Calculated properties

Si on Hf's site next to a vacancy of O in monoclinic HfO2 [P21/c] (charge +1, spin 1/2, on the O site with 3 Hf at a mean 2.08 Å, about C1 symmetry, nucleus: O with 4 Hf at 2.16 to 2.29 Å, 5.89 Å from the atom with the most spin) was studied in HSE06 hybrid DFT (remark: this charge is never the stable one), where its ¹⁷O isotropic hyperfine coupling constant equals -19.5 MHz, its A_dip(¹⁷O) (A∥ = A_iso + 2A_dip) equals -1.48 MHz, its ¹⁷O NQCC equals -1.24 MHz, its quadrupolar asymmetry parameter η_Q equals 0.36, its spin density integrated over the atom's Voronoi cell equals 0.013 electrons and its s-projected spin magnetization within the atom's PAW sphere equals 0.002 electrons.

An Ir substitutional on Ga in monoclinic InGaZnO4 [P2/m, no. 10] (Ga and Zn ordered in rows, charge +3, spin 1/2, about Cs symmetry, nucleus: O with 1 Ir at 1.79 Å, 1 Ga at 2.10 Å and 1 Zn at 2.22 Å, 1.79 Å from the atom with the most spin, mean of 2 alike) was studied in DD-PBE0 on HSE06 geometries, where its ¹⁷O isotropic hyperfine coupling constant equals -14.2 MHz, its A_dip(¹⁷O) (A∥ = A_iso + 2A_dip) equals -27.0 MHz, its ¹⁷O NQCC equals 7.65 MHz and its spin density integrated over the atom's Voronoi cell equals 0.145 electrons.

Within r2SCAN on HSE06 geometries, Si on In's site next to interstitial O in bixbyite In2O3 [Ia-3] (charge +2, spin 1/2, on the In site with 6 O at a mean 2.19 Å, about C1 symmetry, nucleus: O with 1 O at 1.32 Å and 1 Si at 1.87 Å, part of the defect and with the most spin) (remark: in a test radical the isotropic part was over 25% off the all-electron value) is found to have a ¹⁷O isotropic hyperfine coupling constant of -66.1 MHz and an A_dip(¹⁷O) (A∥ = A_iso + 2A_dip) of -84.7 MHz.

Cu on Si's site in alpha-quartz SiO2 [P3221] (charge +1, spin 2, about C2 symmetry, nucleus: O with 1 Si at 1.65 Å and 1 Cu at 1.74 Å, 1.74 Å from the atom with the most spin, mean of 2 alike) was studied in r2SCAN on HSE06 geometries (remark: a lower, rearranged state exists; in a test radical the isotropic part was over 25% off the all-electron value), where its ¹⁷O isotropic hyperfine coupling constant equals -17.1 MHz and its A_dip(¹⁷O) (A∥ = A_iso + 2A_dip) equals -10.7 MHz.

The H–vacancy complex (H_i–V_N) in sinoite (Si2N2O) (charge +1, spin 1/2, about C1 symmetry, nucleus: O with 2 Si at 1.60 to 1.66 Å, 1.6 Å from the atom with the most spin) was studied in HSE06 hybrid DFT (remark: this charge is never the stable one), where its ¹⁷O isotropic hyperfine coupling constant equals -53.4 MHz, its A_dip(¹⁷O) (A∥ = A_iso + 2A_dip) equals -4.68 MHz, its ¹⁷O NQCC equals -5.53 MHz, its quadrupolar asymmetry parameter η_Q equals 0.24, its spin density integrated over the atom's Voronoi cell equals 0.035 electrons and its s-projected spin magnetization within the atom's PAW sphere equals 0.006 electrons.

Within HSE06 hybrid DFT, the O–O complex (O_i–O_i) in monoclinic ZrO2 (charge +1, spin 1/2, about C1 symmetry, nucleus: O with 3 Zr at 2.06 to 2.14 Å and 1 O at 2.28 Å, 2.28 Å from the atom with the most spin) is found to have a ¹⁷O isotropic hyperfine coupling constant of -23.5 MHz, an A_dip(¹⁷O) (A∥ = A_iso + 2A_dip) of -18.2 MHz, a ¹⁷O NQCC of 1.11 MHz, a quadrupolar asymmetry parameter η_Q of 0.27, a spin density integrated over the atom's Voronoi cell of 0.104 electrons and a s-projected spin magnetization within the atom's PAW sphere of 0.004 electrons.

Fe on Sn's site in rutile SnO2 [P42/mnm] (charge -1, spin 5/2, about D2h symmetry, nucleus: O with 3 Sn at 2.05 to 2.07 Å, 4.67 Å from the atom with the most spin, mean of 2 alike) was studied in HSE06 hybrid DFT, where its ¹⁷O isotropic hyperfine coupling constant equals -1.32 MHz, its A_dip(¹⁷O) (A∥ = A_iso + 2A_dip) equals -0.25 MHz, its ¹⁷O NQCC equals 6.49 MHz, its quadrupolar asymmetry parameter η_Q equals 0.17, its spin density integrated over the atom's Voronoi cell equals 0.006 electrons and its s-projected spin magnetization within the atom's PAW sphere equals 0.001 electrons.

An O-site vacancy in monoclinic Ga2O3 (charge +1, spin 1/2, on the O site with 3 Ga at a mean 1.91 Å, about Cs symmetry, nucleus: O with 3 Ga at 1.83 to 1.96 Å, 3.23 Å from the atom with the most spin, mean of 2 alike) was studied in DD-PBE0 on HSE06 geometries (remark: this charge is never the stable one), where its ¹⁷O isotropic hyperfine coupling constant equals -12.3 MHz, its A_dip(¹⁷O) (A∥ = A_iso + 2A_dip) equals -1.90 MHz, its ¹⁷O NQCC equals 4.82 MHz and its spin density integrated over the atom's Voronoi cell equals 0.022 electrons.